Formula & Symmetry & System & Theory & Remark & ⁹¹Zr dipolar hyperfine term T (A∥ = a$_{iso}$ + 2T) [MHz] \\
\hline
ordered Hf$_{0.5}$Zr$_{0.5}$O$_2$ & Pc & pair made of Al replacing Hf and Ga replacing Hf, polar orthorhombic phase, Hf and Zr in alternate (001) planes, charge -1, spin 1/2, about C1 symmetry, nucleus: Zr with 7 O at 2.05 to 2.34 Å, 3.5 Å from the atom with the most spin & DD-PBE0 on HSE06 geometries & this charge is never the stable one; the isotropic part lacks core polarization & -0.37 \\
monoclinic ZrO2 & P21/c & Cl on O's site next to Mg on Zr's site, charge -2, spin 1/2, on the O site with 3 Zr at a mean 2.09 Å, about C1 symmetry, nucleus: Zr with 7 O at 2.07 to 2.27 Å, 3.18 Å from the atom with the most spin & r²SCAN on HSE06 geometries & hardly checked against measurements for such a metal; the orbital term is left out, and may be large; the isotropic part lacks core polarization; in a test radical the isotropic part was over 25% off the all-electron value & -6.38 \\